With DFT-r2SCAN, we obtain for Ag2AlCa2 (space group Immm, orthorhombic) an elastic constant (C11) of 85.2 GPa, an elastic constant (C12) of 56.2 GPa, an elastic constant (C13) of 33.1 GPa, an elastic constant (C22) of 88.6 GPa, an elastic constant (C23) of 25.3 GPa and an elastic constant (C33) of 75.6 GPa.
With DFT-r2SCAN, we obtain for HfNbP (space group Pnma, orthorhombic) a colour CIELAB (L*) of 78, a colour CIELAB (a*) of -1, a colour CIELAB (b*) of 2 and a colour CIELAB (C*) of 2.
With DFT-r2SCAN, we obtain for As4HfNiPd3Ti2 (space group Pm, monoclinic) an electrons per atom (filled shells, Pd 4d) of 9.1, a band centre from the Fermi level (filled shells, Pd 4d) of -3.98 eV, an electrons per atom (filled shells, As 4s) of 1.6, a band centre from the Fermi level (filled shells, As 4s) of -12.13 eV, an electrons per atom (filled shells, As 4p) of 3.8 and a band centre from the Fermi level (filled shells, As 4p) of -4.26 eV.
With r²SCAN+rVV10, we obtain for SbTeY (space group I4/mmm, tetragonal) a bulk modulus of 67 GPa.
Calculations on LaNiPuS4 (space group P21/m, monoclinic) with DFT-r2SCAN yield a nearest neighbours (Ni–S) of 2.18 Å, a nearest neighbours (Pu–S) of 2.78 Å and a nearest neighbours (La–S) of 2.86 Å.
With DFT-HSE06, we obtain for F4GeH6N2 (space group P21/c, monoclinic) a calculated least direct gap of 8.12 eV and a calculated band gap with spin-orbit coupling of 8.05 eV.
With r²SCAN+rVV10, we obtain for C8H24N4O20P4 (space group P-1, triclinic) an electron density of states mass of 8.7 m_e, an effective density of conduction states at 300 K of 6.4e+20 per cm³, a distance to the next conduction band of 0.03 eV, a hole density of states mass of 15 m_e, an effective density of valence states at 300 K of 1.4e+21 per cm³ and a distance to the next valence band of 0.08 eV.
With DFT-r2SCAN, we obtain for Al3Ba2Ga (space group Pmm2, orthorhombic) a volume of 30.6 Å³/atom.
Calculations on CoSnF6·6H2O (space group P-1, triclinic) with r²SCAN+U+rVV10 shifted to the HSE06 gap yield a refractive index at 589 nm (at 35° from a) of 1.41, a refractive index at 589 nm (at 34° from c) of 1.42 and a refractive index at 589 nm (at 58° from c) of 1.44.
With r²SCAN+rVV10, we obtain for CuTe4V2 (space group Fd-3m, cubic) a net moment of 0.52 μB/atom.
Calculations on Mg2RhSr (space group Cmcm, orthorhombic) with DFT-r2SCAN yield an interband ε2 (0.5 eV) of 67, an interband ε2 (0.75 eV) of 43, an interband ε2 (1 eV) of 26, an interband ε2 (1.25 eV) of 18, an interband ε2 (1.5 eV) of 17 and an interband ε2 (2 eV) of 14.
Calculations on AuNbTi2 (space group P4/mmm, tetragonal) with DFT-r2SCAN yield a mean Bader charge (Ti) of 1.12 e, a mean Bader charge (Nb) of -0.31 e and a mean Bader charge (Au) of -1.92 e.
Calculations on Co3Ir4Ru (space group P4/mmm, tetragonal) with DFT-r2SCAN yield a mean Bader charge (Co) of 0.46 e, a mean Bader charge (Ru) of 0.30 e and a mean Bader charge (Ir) of -0.42 e.
With DFT-r2SCAN, we obtain for CoTe4Ti2 (space group C2/m, monoclinic) a quadrupole coupling size (Ti) of 10.8 MHz and a highest NQR line (Ti) of 2.30 MHz.
Calculations on As2CrMn (space group Pmma, orthorhombic) with DFT-r2SCAN yield a magnetisation of 1.15 T and a spin polarisation at Fermi level of 40 %.
Calculations on beta-O4SrU with DFT-r2SCAN yield a mean Bader basin volume (Sr) of 17.0 Å³, a mean Bader basin volume (U) of 14.4 Å³ and a mean Bader basin volume (O) of 14.6 Å³.